Calculated properties

We ran DFT (PBEsol) on the (110) facet of triclinic BaAs2Te2Se6 (space group P-1) (13.0 Å film) and found that its E_vac − E_CBM is 4.13 eV.
When a (101)-oriented film of CaCl2 (calcium dichloride) (about 14 Å thick, with F for the outermost Cl) is calculated with HSE06 hybrid DFT, the E_vac − E_CBM is 0.86 eV.
We ran DFT (PBEsol) on the (010) facet of monoclinic KCN (potassium cyanide) (space group Cc) (10.9 Å film) and found that its E_vac − E_CBM is 0.88 eV.
When the (110) facet of orthorhombic SnGe3 (space group Pmm2) (3.5 Å film, hydrogen-capped) is calculated with r2SCAN+SOC, the E_vac − E_CBM is 3.06 eV.
We ran rev-vdW-DF2 on an isolated sheet of orthorhombic YFBr2 (space group Immm) (1 layer) and found that its E_vac − E_CBM is 3.95 eV.
When the (010) facet of monoclinic Sr2AuN (space group P2_1/m) (7.8 Å film) is calculated with DFT (PBEsol), the E_vac − E_CBM is 2.84 eV.
We ran HSEsol on the (110) facet of monoclinic Mg2TaN3 (space group C2/c) (9.9 Å film) and found that its E_vac − E_CBM is 2.02 eV.
When the (100) surface of Pb2OF2 (space group P42/nmc) (12.3 Å film) is calculated with HSE06 hybrid DFT, the E_vac − E_CBM is 2.74 eV.
We ran DFT-LDA on an isolated sheet of trigonal YHBrI (space group P-3m1) (2 layers) and found that its E_vac − E_CBM is 3.21 eV.
We ran HSE06 hybrid DFT on a (110)-oriented film of PbSbO2I (about 11 Å thick (on the ordered crystal's own axes), with Br for the outermost I) and found that its E_vac − E_CBM is 3.10 eV.
We ran PBEsol+D3(BJ) on the (100) surface of MgLa2SiO6 (space group I4/m) (10.7 Å film) and found that its E_vac − E_CBM is 2.44 eV.
When the (110) surface of HgZnTe2 (space group I-42d) (8.9 Å film) is calculated with r2SCAN meta-GGA, the E_vac − E_CBM is 3.83 eV.
When the (11-20) surface of CrAlF6 (space group R-3) (7.4 Å film) is calculated with r2SCAN meta-GGA, the E_vac − E_CBM is 6.18 eV.
We ran TM on N on the S site (site 2 of 3) in a sheet of HfPt2S3Se3 (1 in 9) (remark: doubtful) and found that its E_vac − E_CBM is 5.31 eV.
We ran r2SCAN meta-GGA on the (10-11) surface of HfAuN (space group R-3m) (12.1 Å film) (remark: doubtful: the cells may differ in a second way, such as a distortion that only some of them made, so their differences needn't come from the stated change) and found that its E_vac − E_CBM is 4.30 eV.
When the (010) surface of GaAlAsSb (space group Pmc21) (14.4 Å film) is calculated with WC, the E_vac − E_CBM is 4.20 eV.
When the (101) surface of Ga2Te5 (space group I4/m) (5.1 Å film) is calculated with N12-SX, the E_vac − E_CBM is 3.98 eV.
We ran r2SCAN meta-GGA on the (100) surface of Pb4AsI5 (space group C2/m) (9.6 Å film) and found that its E_vac − E_CBM is 3.86 eV.
We ran HSE06 hybrid DFT on an isolated sheet of monoclinic Mo2SeTe3 (space group C2/m) (2 layers) and found that its E_vac − E_CBM is 3.96 eV.
We ran DFT (PBEsol) on the (010) facet of orthorhombic CaO2 (calcium dioxide) (space group Pna2_1) (7.2 Å film) and found that its E_vac − E_CBM is 1.53 eV.
We ran DFT-LDA on a (110)-oriented film of HgZnS2 (about 8 Å thick (on the ordered crystal's own axes), with Se for the outermost S) and found that its E_vac − E_CBM is 4.36 eV.
When the (100) surface of TaVO5 (space group P4/n) (3.4 Å film) is calculated with r2SCAN meta-GGA (remark: doubtful: the cell's symmetry or starting geometry may have kept it from a lower structure), the E_vac − E_CBM is 5.98 eV.
When the (10-10) facet of trigonal BaMnP2Se8 (space group P-3) (15.8 Å film) is calculated with HISS, the E_vac − E_CBM is 6.04 eV.
We ran optB88-vdW on the (010) facet of orthorhombic LiAlSe2 (lithium aluminum diselenide) (space group Pna2_1) (4.1 Å film) and found that its E_vac − E_CBM is 3.07 eV.